formula & space group & case & theory & remark & result \\
\hline
the gas-phase protolysis Ta(OH)2I3 + H2O → Ta(OH)3I2 + HI & - & - & r2SCAN-D4//ωB97X-D3(BJ) & the same calculation in ωB97M-V missed its lab check on transition metals' reaction enthalpies & ΔrH(298 K) -13.5 kJ mol⁻¹ \\
gas-phase protolysis Rh(acac)(cod) + (CH3)3CNH2 → Rh((CH3)3CNH)(cod) + Hacac & - & Hacac: acetylacetone (enol), acac: acetylacetonate, cod: 1,5-cyclooctadiene & collision-limit rate theory on ωB97M-V//ωB97X-D3(BJ) & this method missed its lab check on rates; no saddle was found, and the real rate may be far lower & upper bound on log10(k∞/cm³ molecule⁻¹ s⁻¹) at 100 °C -30.8; upper bound on log10(k∞/cm³ molecule⁻¹ s⁻¹) at 200 °C -26.1; upper bound on log10(k∞/cm³ molecule⁻¹ s⁻¹) at 300 °C -23.1; upper bound on log10(k∞/cm³ molecule⁻¹ s⁻¹) at 400 °C -21.0 \\
α-aluminum oxide & - & tantalum dopant on an aluminum site, total magnetic moment 3 μB for q = -1 and 2 μB for q = -2 & HISS & - & ΔQ (-1/-2) 6.48 amu^½ Å; maximum ionic displacement between the -1 and -2 charge states 1.11 Å \\
aniline adsorbed on Ge(111), with one H on each top Ge atom & - & coverage 0.80 per nm², intact & r2SCAN+rVV10 & - & closest nonbonded contact between adsorbate C and surface H 2.65 Å \\
gaseous MnCp(CNMe) & - & name: (cyclopentadienyl)(methyl isocyanide)manganese & ωB97M-V//ωB97X-D3(BJ) & not checked against measurements; spin-contaminated & EA_adiab 0.41 eV \\
clean m-HfO2(001) & - & C atom (bonded to 2 H, C and Zn) of intact adsorbed ZnEt2, surface concentration Γ = 0.95 nm⁻² & HSE06 ΔSCF on r2SCAN+rVV10 geometries & not checked against measurements; the surface is metastable, as it has a lower form & core-level binding-energy shift of C 1s with respect to C bonded to 2 H, C and Zn in ZnEt2 vapor -0.31 eV \\
ZnO (zinc oxide) & - & antimony dopant on a zinc site, total magnetization (μB): 0 for q = +3, 1 for q = +2, metastable minimum for q = +2 & hybrid DFT (HSE06) & one charge is never the lowest (negative U); such values missed their lab check & lattice relaxation energy in charge state +3, starting from the relaxed structure of charge state +2 1.00 eV; Huang–Rhys factor on the q = +3 potential energy surface, starting from the q = +2 structure 18; effective harmonic phonon energy of the q = +3 potential energy curve in the +3/+2 configuration coordinate diagram 52 meV; effective harmonic phonon energy of the q = +2 potential energy curve in the +3/+2 configuration coordinate diagram 37 meV; photoluminescence linewidth at 0 K for recombination of a valence-band hole with the defect in charge state +2 0.56 eV \\
the gas-phase dissociative electron attachment e⁻ + ScCl2(NEt2) → ScCl(NEt2) + Cl⁻ & - & - & ωB97M-V//ωB97X-D3(BJ) & not checked against measurements & thermodynamic threshold energy at 0 K 1.72 eV \\
C (carbon) & Fd-3m & substitutional tungsten dopant, total magnetic moment 0 μB for q = -2 and 1 μB for q = -3 & HISS & an unsure charge correction; such values missed their lab check & vertical electron photoionization energy of the defect in charge state -3 0.71 eV; classical (Franck-Condon) emission energy for radiative hole capture at charge -3 5.31 eV \\
amorphous ternary oxide containing gallium and zinc in a mole ratio of 2 to 1 & - & O atom (bonded to 2 Ga at 1.80 to 1.82 Å), non-defective cell, melt-quench realization 8 & r2SCAN with semicore states & such values missed their lab check; a learned potential made the glass & ¹⁷O quadrupole coupling constant (C_Q) 5.05 MHz \\
W (tungsten) & Pm-3n & interstitial bromine, lowest-energy site, Br coordinated by 5 W, Br from HBr with H2 released & r2SCAN+rVV10 on rescaled r2SCAN geometries & not checked against measurements & E_sol (no ZPE) 9.61 eV; ΔE_sol (with r2SCAN ZPE correction) 9.63 eV \\
galena (lead(II) sulfide) & - & iridium dopant on a lead site & r2SCAN+rVV10 with HSE06 band edges & a charge may not be stable; a further charge may be stable; this method missed its lab check & q_max (stable charge states) 1 e; minimum stable charge q_min -3 e \\
amorphous ternary oxide containing indium and gallium in a mole ratio of 3 to 1 & - & O atom (of a hydroxyl; neighbours In at 2.16 Å (which has 6 O), In at 2.24 Å (4 O); H at 0.973 Å; 0.97 Å from the defect) at interstitial H (charge -1; as a hydroxyl; nearest metals In at 2.5 Å, Ga at 2.7 Å, In at 2.8 Å, In at 2.8 Å and In at 3.1 Å) & HSE06 ΔSCF on r2SCAN geometries & a learned potential made the glass; metals trap two of the electrons, and in HSE06 such forms are almost never as stable as charge +1; without the cell's charged background, about 0.2 eV higher per unit of positive charge & ΔEB(O 1s) with respect to the pristine-film O average 0.70 eV \\
GaAs (gallium arsenide) & - & interstitial tantalum, charge +1, spin 1, about C3v symmetry, nucleus: Ga with 4 As at 2.44 to 2.45 Å, 4.7 Å from the atom with the most spin, mean of 6 alike & r2SCAN on HSE06 geometries & - & spin density integrated over the atom's Voronoi cell 0.008 electrons \\
aqueous-phase Si–O bond scission via O-attack of NH2OH on the SiO2 model cluster Si(OSiH3)2F-OSiH3 & - & associative attack at 1 molar etchant, with 3 more water molecules included explicitly & ωB97M-V/SMD//B3LYP-D4 & this method missed its lab check & electronic energy of the product complex relative to the isolated reactants -52.8 kJ mol⁻¹ \\
H elimination from the amidinate complex Rh(Me-amd)(CO)2* to Rh(CH3NC(CH3)NCH2)(CO)2* + H* on the B-covered (23.5 per nm²) (111) face of rhodium & - & 1.57 nm² cell, Me-amd: N,N'-dimethylacetamidinate & optB88-vdW//rev-vdW-DF2 & the same calculation in rev-vdW-DF2 missed its lab check on clean surfaces' barriers; the layer has a lower arrangement that the search missed; the surface itself rearranges; the search may have missed a lower arrangement of the layer; it binds differently on the clean surface; the clean surface's cell may differ in width & difference in gas-referenced transition-state energy between the covered and clean surfaces (covered − clean) 0.55 eV \\